Ti7W(CO3)16 [P-1] was studied in DFT-HSE06, where its computed energy band gap equals 0.73 eV.